Relaxed structures from a DFT study of the reaction O-H* + Cu(dmap)2 → O-Cu(dmap)* + Hdmap (first ligand exchange; dmap = 1-dimethylamino-2-propoxo) on hydroxylated monoclinic HfO2(-111), with 2.3 terminal OH and 2.3 bridging OH per nm²

They can include metastable forms and reference structures, such as a clean host or a free molecule. Learned potentials proposed many of the starting structures, and made any amorphous part.

A slab (C5CuH23Hf36NO79, net moment 1 μB), relaxed in r2SCAN+rVV10 with the first 45 atoms held:
145
Lattice="11.8704 0 0 -4.9449 11.0328 0 0 0 27.5" pbc="T T F"
H 5.751 0.775 6.004
H 0.148 4.439 6
H 6.411 8.122 6.001
O 6.536 0.742 6.556
O 0.933 4.409 6.553
O 7.196 8.091 6.554
H 7.313 2.317 6.789
H 1.708 5.995 6.787
H -3.897 9.674 6.787
O 7.827 3.063 7.194
O 2.221 6.74 7.193
O -3.384 10.418 7.194
O 10.59 0.437 7.717
O 4.985 4.115 7.717
O -0.62 7.793 7.717
O 4.18 0.523 7.891
O -1.425 4.201 7.891
O 4.84 7.878 7.891
O 1.743 1.992 8.309
Hf 9.5 2.307 8.263
O 8.008 5.67 8.308
Hf 3.895 5.984 8.263
O 2.403 9.348 8.307
Hf -1.71 9.662 8.263
Hf 6.26 0.164 8.485
O 8.253 0.694 8.528
Hf 3.756 2.563 8.468
Hf 0.655 3.841 8.484
O 2.648 4.372 8.528
Hf -1.849 6.241 8.467
Hf 6.92 7.519 8.484
O -2.957 8.05 8.527
Hf 4.416 9.918 8.467
Hf 0.508 0.409 8.787
Hf 6.774 4.087 8.787
Hf 1.168 7.764 8.787
O 5.817 2.115 9.188
O 0.213 5.793 9.187
O 6.478 9.47 9.187
O -0.555 2.245 9.378
O 5.71 5.923 9.378
O 0.105 9.6 9.378
O 8.502 3.201 9.728
O 2.897 6.879 9.728
O -2.708 10.556 9.728
O 3.707 2.784 10.425
O -1.909 6.45 10.432
O 4.371 10.13 10.441
O 6.622 0.139 10.798
O 1.007 3.838 10.773
O 7.284 7.528 10.808
O 0.2 0.288 10.946
O 6.468 3.982 10.944
O 0.863 7.663 10.944
Hf 5.498 1.976 11.287
Hf -0.11 5.654 11.279
Hf 6.156 9.333 11.294
Hf -0.272 2.283 11.534
O 4.221 0.413 11.555
O -1.387 4.085 11.587
Hf 5.999 5.971 11.579
O 4.88 7.77 11.569
Hf 0.375 9.639 11.591
O 9.632 1.66 11.708
O 4.037 5.369 11.715
O -1.602 9.035 11.691
Hf -2.689 10.867 11.735
Hf 8.507 3.49 11.758
Hf 2.91 7.184 11.76
Hf 8.355 0.107 11.993
Hf 2.759 3.811 11.96
Hf -2.85 7.463 12.004
O 1.768 1.818 12.307
O 8.03 5.463 12.349
O 2.416 9.151 12.372
O 7.227 1.947 12.505
O 1.634 5.643 12.492
O -3.976 9.323 12.585
O 4.538 2.972 12.828
O -1.066 6.644 12.829
O 5.203 10.257 12.887
O -0.265 2.58 13.556
O 6.027 6.359 13.608
O 0.358 9.929 13.623
O -2.327 10.95 13.844
O 8.821 3.499 13.923
O 3.225 7.215 13.946
O 2.43 3.682 14.043
O 8.031 0.006 14.08
O -3.2 7.329 14.097
Hf 1.503 1.729 14.447
Hf 7.741 5.371 14.513
Hf 2.094 9.055 14.501
Hf -3.514 9.376 14.74
O 0.251 0.154 14.809
O 5.568 1.372 14.839
Hf 7.559 1.913 14.805
Hf 4.502 3.218 14.783
O 0.029 5.032 14.756
Hf 2.011 5.614 14.79
Hf -1.096 6.831 14.781
Hf 5.184 10.6 14.823
O 6.504 3.752 14.92
Hf -1.252 3.456 15.033
O 0.917 7.434 15.008
Hf 4.998 7.155 15.177
O -1.509 8.786 15.224
Hf -0.708 10.822 15.192
O 6.427 8.839 15.295
O 9.685 1.547 15.445
O 4.077 5.238 15.377
O 3.931 9.064 15.497
O 3.245 1.758 15.576
O -2.32 5.302 15.584
O 0.438 2.68 16.106
O 6.763 6.227 16.079
O 1.063 10.045 16.155
H 0.963 3.43 16.485
O -2.608 10.435 16.475
H 1.58 10.801 16.527
O 1.762 5.032 16.74
H 1.919 0.213 16.789
O 7.351 1.367 16.77
H 8.21 1.316 17.198
H 2.609 4.989 17.195
O 4.821 7.262 17.435
Cu 6.721 7.164 17.573
H 2.29 8.114 17.713
H 4.454 9.262 17.794
H 6.491 10.007 17.974
C 4.354 8.29 18.293
H -3.731 9.623 18.459
C 2.891 8.065 18.621
C 7.103 9.638 18.795
H 2.749 7.083 19.079
N 6.675 8.266 19.159
H 2.528 8.84 19.3
C 5.229 8.24 19.539
H 6.996 10.301 19.661
H -3.31 7.8 19.96
H 5.048 7.292 20.053
H 5.018 9.067 20.227
C 7.515 7.768 20.263
H 7.237 6.743 20.5
H 7.383 8.394 21.153
